Calculated properties

- bare Re(0001), ordered monolayer of the carboxylic acid C11H5F17O2 (R-COOH → RCOO* + ½ H2, R = 1H,1H,2H,2H-perfluorodecyl): rev-vdW-DF2 (remark: not checked against measurements; a small difference, which magnifies errors) ΔE_rxn per additional molecule for a coverage change from 2.54 to 3.05 nm⁻² (exothermic if negative) -2.3 eV, ΔE_rxn per additional molecule for a coverage change from 3.05 to 3.81 nm⁻² (exothermic if negative) -1.9 eV
- clean monoclinic ZrO2(001), ordered monolayer of the thiol C18H38S (R-SH → RS* + H*, R = octadecyl, H* on a surface anion): r2SCAN+rVV10 on rev-vdW-DF2 geometries (remark: not checked against measurements; the surface may rebuild to a lower form; a small difference, which magnifies errors; at one density or more, includes a rearrangement of the surface) ΔE_rxn per additional molecule for a coverage change from 2.48 to 3.73 nm⁻² (exothermic if negative) -3.3 eV